Calculated properties

Q: What does r²SCAN+rVV10 give for a single Ru atom adsorbed at a close-packed step of Mo(110) (remark: the slab's magnetism may be an artefact)?
A: The first-neighbor distance to Mo at the foot of the step is 2.39 Å, the Bader net atomic charge at the bottom of the step is -0.68 e and the magnitude of the Hirshfeld spin moment at the step's foot is 0.02 μB.